Calculated properties

DFT-r2SCAN predicts that a (0001)-oriented Ni$_{2}$SrGe surface [P6$_{3}$/mmc, No. 194] (top layer a half-occupied layer of Sr, then Ni) has a specific surface energy of 1.04 J/m².
DFT-HSE06 predicts that the $\mathrm{Mg_{Al}}$–$\mathrm{Si_{Al}}$ pair in rhombohedral perovskite AlLaO$_{3}$ has a total spin moment for q = +2 of 2 Bohr magnetons, a total spin moment for q = +1 of 1 Bohr magnetons and a total spin moment for q = 0 of 0 Bohr magnetons.
DFT-r2SCAN gives a dilute Sc solute in MnP-type NiSi [Pnma] (remark: it replaces Si; with a chemical potential of -0.31 eV for the replaced atom) a solution energy E$_{sol}$ (elemental solute reference) of -0.20 eV.
DFT-r2SCAN predicts that a disordered solid solution of Ti$_{0.5}$Sc$_{0.5}$Au$_{4}$ [I4/m, No. 87] has a mean nearest-neighbour Ti–Au distance of 2.87 Å and a mean nearest-neighbour Sc–Au distance of 2.91 Å.